1. tetragonal Ac₂O₂Te in I4/mmm, #139: DFT (r2SCAN) rigidity modulus 33.4 GPa, Young's modulus E 85.6 GPa, Poisson ratio 0.28, density 8.24 g/cc, bulk modulus −V(∂P/∂V) 64.2 GPa, universal anisotropy index (5G_V/G_R + K_V/K_R − 6) 0.80
2. tetragonal ordered Ta₀.₅Nb₀.₅Ru in P4/mmm, #123: DFT (r2SCAN) rigidity modulus 89.2 GPa, Young's modulus E 239 GPa, Poisson ratio 0.34, density 12.5 g/cc, bulk modulus −V(∂P/∂V) 248 GPa, universal anisotropy index (5G_V/G_R + K_V/K_R − 6) 0.37
3. tetragonal Cr₂Pd₉Au in P4/mmm, #123: DFT (r2SCAN) rigidity modulus 52.1 GPa, Young's modulus E 142 GPa, Poisson ratio 0.36, density 11.6 g/cc, bulk modulus −V(∂P/∂V) 171 GPa, universal anisotropy index (5G_V/G_R + K_V/K_R − 6) 1.3
4. hexagonal La₃YBi₅ in P6₃/mcm, #193: r²SCAN+rVV10 rigidity modulus 29.5 GPa, Young's modulus E 75.5 GPa, Poisson ratio 0.28, density 9.13 g/cc, bulk modulus −V(∂P/∂V) 57.4 GPa, universal anisotropy index (5G_V/G_R + K_V/K_R − 6) 0.09
5. rhombohedral AgNbF₆ in R3̄, #148: DFT (r2SCAN) rigidity modulus 5.3 GPa, Young's modulus E 13.8 GPa, Poisson ratio 0.30, density 4.07 g/cc, bulk modulus −V(∂P/∂V) 10.9 GPa, universal anisotropy index (5G_V/G_R + K_V/K_R − 6) 9.9
6. monoclinic Y₂Rh₂Al₃ in C2/m, #12: DFT (r2SCAN) rigidity modulus 47.7 GPa, Young's modulus E 124 GPa, Poisson ratio 0.30, density 5.79 g/cc, bulk modulus −V(∂P/∂V) 103 GPa, universal anisotropy index (5G_V/G_R + K_V/K_R − 6) 1.1
7. monoclinic NiPt₅ in C2/m, #12: DFT (r2SCAN) rigidity modulus 83.2 GPa, Young's modulus E 224 GPa, Poisson ratio 0.35, density 19.4 g/cc, bulk modulus −V(∂P/∂V) 246 GPa, universal anisotropy index (5G_V/G_R + K_V/K_R − 6) 0.36
8. tetragonal Ta₅Mn₄P₄ in I4/m, #87: DFT (r2SCAN) rigidity modulus 120 GPa, Young's modulus E 302 GPa, Poisson ratio 0.26, density 11.8 g/cc, bulk modulus −V(∂P/∂V) 205 GPa, universal anisotropy index (5G_V/G_R + K_V/K_R − 6) 0.40